{"formula": "a-InGaZnO₄ cooled at a rate of 270 × 10¹² K/s", "case": "O atom (bonded to 3 Ga; 1.82 Å from the defect) at interstitial H (charge -1; as a hydroxyl; nearest metals Ga at 2.2 Å, Ga at 2.3 Å, Ga at 2.6 Å, Zn at 2.7 Å and Ga at 2.8 Å)", "xc": "r²SCAN", "remark": "such values missed their lab check; a learned potential made the glass; metals trap two of the electrons, and in HSE06 such forms are almost never as stable as charge +1; includes a lasting rearrangement of the glass", "quadrupole coupling C_Q of ¹⁷O [MHz]": 4.28, "field-gradient asymmetry η": 0.60}